Calculated properties

According to LDA, trigonal Ge<sub>3</sub>Cl<sub>2</sub>Br<sub>4</sub> in P-3m1 has a strong optical absorption onset E<sub>onset</sub> at 10 μm⁻¹ of 3.063 eV, a reflectance R at λ = 589 nm of 23.81 %, an index of refraction n for 589 nm light of 2.906, a 589 nm extinction coefficient of 0.007, an index of refraction n for 193 nm light of 0.949 and a 193 nm extinction coefficient of 2.165.
According to PBEsol, trigonal CdLaAu<sub>2</sub>Zn<sub>2</sub> in P-3m1 (uniaxial strain ∥ [11-20]: +2.25%) has an atomic volume of 20.2 Å³ per atom.
According to PBEsol, 8H-SiC in P63mc has an electron band mass of 0.37 m_0. In experiments on SiC (phase not stated), the electron mass is 0.6 m_e.
At the r2SCAN level, MnCo2In in Fm-3m shows a formation enthalpy of 0.01 eV atom⁻¹.
According to HSE06, thortveitite-type Mg2As2O7 in C2/m (+2% uniaxial strain along [010]) has a calculated E<sub>gap</sub> of 5.34 eV.
At the r2SCAN level, Hf4S in Pm-3m shows an atomic volume of 21.6 Å³ per atom.
At the PBEsol level, tetragonal Cd<sub>4</sub>SSe<sub>2</sub>Te in P-4m2 shows an atomic volume of 28.7 Å³ per atom.
According to EAM (force field), monoclinic MoAu<sub>4</sub> in C2/m (+2% isotropic strain within the (010) plane) has a ΔE vs. the undeformed cell of 2.943 meV atom⁻¹ and an average in-plane stress (tensile positive) of 1.291 GPa.
At the MGGAC level, orthorhombic Pt<sub>3</sub>RuNi<sub>4</sub> in Pmm2 shows a density of electronic states g(E) within roughly 0.2 eV on either side of the Fermi level of 0.852 states/eV per atom, a spin polarization ratio near the Fermi energy of -19.36 % and a highest spin moment of any atom of 0.907 μ_B.
According to PBEsol, monoclinic B<sub>4</sub>PAsBiSb in Pm has a formation enthalpy of 0.33 eV atom⁻¹.
At the PET-OMat-S (machine-learned potential) level, orthorhombic molybdenum disilicide (MoSi<sub>2</sub>) in Pnma shows a formation enthalpy of -0.44 eV atom⁻¹. In experiments on MoSi2 (I4/mmm), the formation enthalpy is -131.9 kJ/mol (298 K).
At the HSE06 level, trigonal Ca<sub>3</sub>Ga<sub>3</sub>Si<sub>2</sub>SbO<sub>14</sub> in P321 (remark: doubtful) shows a hole eff. mass (directional harmonic avg.) of 4.140 m_0.